Computed values

formula	method	shortest adsorbate-to-substrate O–Rh bond distance [Å]	shortest adsorbate-to-substrate Si–Rh bond distance [Å]	d_max(O-Si) within the adsorbate [Å]
OSiO on the (211) surface of rhodium	rev-vdW-DF2	2.13	2.38	1.66